First-principles data

LuPtSi in Pnma, r2SCAN structure, axes b < a < c; PBEsol; ballistic conductance per unit area across the (111) plane: 0.517 ×10¹⁵ S/m²